* the reaction Ti(HCl)(NH2)CpCl* → Ti(NH2)CpCl* + HCl* on N/Ti-terminated TiN(100): RPBE//rev-vdW-DF2 (remark: close to its periodic image, so may depend on the cell's size; a reactant or product has no intact minimum; the top lies below the separated reactants or products) reaction barrier measured from the adsorbed reactant -0.01 eV
* amorphous 5:1:3 indium-gallium-zinc oxide, Zn atom (bonded to 4 O; 2.97 Å from the defect) at interstitial H (charge +1; as a hydroxyl; nearest metals Zn at 2.3 Å, Zn at 2.4 Å, Zn at 2.6 Å, In at 2.8 Å and Zn at 3.0 Å): HSE06 on r2SCAN geometries (remark: such values missed their lab check; a learned potential made the glass) zinc-67 quadrupolar coupling C_Q 26.4 MHz
* β-Si3N4 in No. 176, Hg-on-Si substitution, charge 0, spin 1, about Cs symmetry, nucleus: Si with 4 N at 1.71 to 1.74 Å, 4.19 Å from the atom with the most spin, mean of 2 alike: HSE spin-up minus spin-down electron count in the atom's Voronoi cell -0.001 electrons, site-projected net spin of s character (PAW sphere) -0.003 electrons, p-orbital spin population in the atom's PAW sphere -0.006 electrons, d-orbital spin population in the atom's PAW sphere 0.005 electrons
* AlN(10-10), with one NH2 on each top Al and one H on each top N, In atom (bonded to 3 C, and to N of the surface) of intact adsorbed InMe3, coverage 1.08 per nm²: r2SCAN ΔSCF on r2SCAN+rVV10 geometries (remark: not checked against measurements) In 3d5/2 chemical shift with respect to In bonded to 3 C in trimethylindium (TMI) vapor -2.63 eV, initial-state component of the In 3d5/2 CLS relative to In bonded to 3 C in gaseous TMIn -1.44 eV, final-state effect on the In 3d5/2 core-level binding-energy shift relative to In bonded to 3 C in gas-phase In(CH3)3 -1.19 eV
* monoclinic Ga2O3, F-on-O substitution adjacent to a Mg-on-Ga substitution, charge +1, spin 1/2, on the O site with 3 Ga at a mean 1.91 Å and the Ga site with 6 O at a mean 2.00 Å, about C1 symmetry, nucleus: O with 2 Ga at 1.82 Å and 1 Mg at 1.96 Å, 2.84 Å from the atom with the most spin: r2SCAN on HSE06 geometries ¹⁷O CQ 4.94 MHz, spin-up minus spin-down electron count in the atom's Voronoi cell 0.060 electrons
* a Ge dangling bond (backed by two Si and one Ge) with added F near the interface of SiO2 on relaxed Si0.5Ge0.5(001), 0.5 Å into the Si0.5Ge0.5 from interface 2: r²SCAN (remark: one site in one model; the site was built around H, so may be tight; a lower structure may be missing; not checked against measurements) energy change upon passivation, with atoms supplied by or released as F2 molecules and the Fermi energy at the center of the Si0.5Ge0.5 bandgap (negative when exothermic) -3.73 eV, passivation energy ΔE_pass with HF as precursor and 1/2 H2 as by-product (negative = exothermic), EF at midgap of Si0.5Ge0.5 -0.91 eV
* non-crystalline Zn2SiO4, reaction Zn-O + H2 → Zn-H + H-O of one molecule with one Zn-O bond, lowest found in a search over such bonds: r2SCAN+rVV10 (remark: this method missed its lab check on reaction energies; a learned potential made the glass; the search is unsure in glasses with a metal; reducing the cations instead may be far more favourable) net reaction energy E_rxn (reference: molecule in vacuum and empty glass matrix, negative values favorable) -0.67 eV
* surface step Ru(p-cymene)(1,3-chd)* → Ru(cyclo[C(CH(CH3)2)CHCHC(CH2)CHCH])(1,3-chd)* + H* on CO-precovered Ru(0001) (5.7 CO nm⁻²), 1.59 nm² cell, chd: 1,3-cyclohexadiene, cymene: p-cymene: optB88-vdW//rev-vdW-DF2 (remark: the same calculation in rev-vdW-DF2 missed its lab check on clean surfaces' barriers; any barrier to entering the layer is left out) transition-state energy relative to the gas-phase reactant -1.40 eV
* transition state of the first step in aqueous-phase Si-O cleavage of the SiO2 model compound Si(OH)2F-OSiH3 by H2O, 1 further explicit water, in pure water, associative path; at this point: Si-O forms: ωB97M-V/SMD//B3LYP-D4 Si-O WBO (bond to leaving group) 0.72, central Si atomic charge (IAO) 1.97 e, IAO atomic charge on the departing O atom -1.02 e, Wiberg bond index of the forming Si–O bond 0.18
* hafnon (HfSiO4), F-on-O substitution adjacent to a Ti-on-Hf substitution, charge 0, spin 1/2, about Cs symmetry, nucleus: O with 1 Si at 1.62 Å, 1 Ti at 2.01 Å and 1 Hf at 2.21 Å, 2.01 Å from the atom with the most spin: PBEsol on HSE06 geometries isotropic ¹⁷O hyperfine constant A_iso 7.24 MHz, anisotropic part b of the ¹⁷O hyperfine interaction (A∥ = a_iso + 2b) -1.61 MHz, spin-up minus spin-down electron count in the atom's Voronoi cell 0.016 electrons
* bare rutile GeO2(110), etch step *Ge + *OH + HCl(g) → *Ge-Cl + H2O(g) (HCl turning OH into H2O; once the site has reacted with 1 HCl), 1.07 nm² cell: r2SCAN+rVV10 (remark: not checked against measurements; a better way to the gas may need less; sensitive to the slab's thickness) overall energy barrier (largest increase from any state to a subsequent one, including desorption) 2.28 eV
* CoSi in No. 198, I bound to the Si vacancy, I next to 7 Co and 6 Si, including the vacancy's formation, I taken from I2 gas, removed Si referred to the pure element: PBEsol on rescaled r2SCAN geometries (remark: not checked against measurements) heat of solution without zero-point correction 5.63 eV, dissolution energy with r2SCAN zero-point correction 5.66 eV
* amorphous InGaZnO4 (a-InGaZnO4), Ga atom (bonded to 4 O; 3.53 Å from the defect) at an O vacancy holding one H (charge -1; as H on metal; the missing O was bonded to 3 In; nearest metals In at 1.7 Å, In at 1.8 Å, In at 2.2 Å, Zn at 3.1 Å and In at 3.2 Å): r²SCAN (remark: such values missed their lab check; a learned potential made the glass; it may ionize in a larger cell; metals trap two of the electrons, and in HSE06 such forms are almost never as stable as charge +1) C_Q (e²qQ/h) of ⁷¹Ga 14.2 MHz, asymmetry parameter η of the electric field gradient tensor 0.07
* VN in No. 187, vacancy-assisted Mn migration, on N's site, paired with a vacancy of N: PBEsol on r2SCAN geometries (remark: not checked against measurements; a lower path may be missing; activation energies built on it missed their lab check) migration energy in the (001) plane 3.26 eV, upper bound on the barrier to 3D long-range migration, Em 4.27 eV, E_saddle,max (solute hops) − E_min (solute–vacancy pair) 1.67 eV
* non-crystalline ZnSnO3, reaction Zn-O + H2O → Zn-OH + H-O of one molecule with one Zn-O bond, at one 1.98 Å bond picked for a low product, with the attacked Zn bonded to 5 O, and the leaving O to 2 Zn and 2 Sn at angles of 94°, 102° and 108° to the bond: r2SCAN on r2SCAN+rVV10 geometries (remark: the same calculation in r2SCAN+rVV10 missed its lab check on reaction energies; a learned potential made the glass; other bonds change too; the search is unsure in glasses with a metal; the attacked bond doesn't fully break) net reaction energy E_rxn (reference: molecule in vacuum and empty glass matrix, negative values favorable) -0.10 eV
* H-covered 3C-SiC(001)-2×1, reaction NH2(g) + H* → NH3(g) (abstraction by a radical) at a surface Si atom, 1.52 nm² cell: HSE06-D3(BJ)//r2SCAN+rVV10 (remark: not checked against measurements; an electron probably moves on adsorption; its electronic state is in doubt; other bonds change too; the surface has already gained unpaired spins) adsorption energy before reaction, E(adsorbed) − E(separated) -1.96 eV